a short-circuited metal-ferroelectric-metal capacitor of P4mm BaTiO3(001) with RuO2-terminated SrRuO3(001) as the metal (17 cation planes thick, ending in BaO, at -3% biaxial strain, cubic perovskite SrRuO3 strained to fit the film, abrupt single-domain model, at the interface that the polarization points toward) was studied in r²SCAN+rVV10 (remark: not checked against measurements), where its surface density of contacts between the film's Ba and the electrode's Ru equals 27.0 per nm², its shortest Ba(film)–Ru(electrode) distance equals 3.37 Å, its average Ba–Ru contact length (Ba in the film, Ru in the electrode) equals 3.37 Å, its surface density of contacts between the film's Ba and the electrode's Sr equals 6.8 per nm², its shortest Ba(film)–Sr(electrode) distance equals 4.03 Å and its average Ba–Sr contact length (Ba in the film, Sr in the electrode) equals 4.03 Å.